Simulation summary

At the DFT-LDA level, a Mg2GeO4(010) slab in Pbam (film 9.0 angstroms in thickness) (remark: doubtful: it includes the strain energy of another functional's geometry) shows a surface energy of 1.7 J/m². At the N12 level, a Co2Pt(001) slab in I41/amd (film 16.4 angstroms in thickness) (remark: doubtful: it includes the strain energy of another functional's geometry) shows a surface energy of 2.2 J/m². According to PET-OMAD-S (machine-learned potential), a Hg2Zn3Se2Te3(11-20) slab in R3m (film 4.3 angstroms in thickness) has a surface energy of 0.2 J/m². At the PET-OMat-S (machine-learned potential) level, a CaCoPdGe2(100) slab in I-4m2 (film 8.1 angstroms in thickness) shows a surface energy of 1.0 J/m².